First-principles data

Formula; Space group; Case; Method; Remark; Result; observed
Ir7Cd; No. 225; -; r2SCAN; -; ΔH_f 0.11 eV atom⁻¹; -
Al6GaP3As4; No. 160; -; SCAN+rVV10; -; ΔH_f -0.61 eV atom⁻¹; -
La2AgAuO6; No. 6; -; MACE-MPA-0 (machine-learned potential); -; ΔH_f -2.00 eV atom⁻¹; -
MgLaAg2Zn2; P-3m1; -; rev-vdW-DF2; -; ΔH_f -0.28 eV atom⁻¹; -
Cs2PbBrCl2I; No. 44; -; PBEsol; doubtful: the cell and its end members may not have kept one structure; enthalpy of mixing ΔH_mix from the I4mm end members Cs2PbBr3I and Cs2PbCl3I 7.655 meV atom⁻¹; -
wurtzite CdSe; P63mc; +0.5% biaxial strain in the (10-10) plane; HSE06; -; theoretical band gap 1.54 eV; unstrained CdSe (P63mc): band gap 1.74 eV (300 K)
Al2PN; No. 123; -; HSE06; -; atomic volume 12.3 Å³ per atom; -
Pb3ZnS4; P4/mmm; on the lattice of Pb3SnS4; HISS; -; theoretical band gap 1.13 eV; -
yttrium indate; No. 62; +2.25% [001]/[010] shear strain; SG4; -; "direction-averaged optical dielectric constant 4.627; directionally averaged long-wavelength refractive index 2.151"; -
Cd2Ge2P3Sb; No. 5; -; PET-OMat-S (machine-learned potential); -; ΔH_f -0.05 eV atom⁻¹; -
ZrMoCN; No. 157; -; TASK; -; near-Fermi-level density of states (DOS, window half-width ≈ 0.4 eV) 0.419 states/eV per atom; -
tetragonal PbTiO3; P4mm; +3% biaxial strain in the (100) plane, other dimensions held; r2SCAN; -; "mean nearest-neighbor separation 1.986 Å; shortest O–X distance (X in the first shell) 1.723 Å; distance from oxygen to the furthest atom in its first coordination sphere 2.034 Å"; -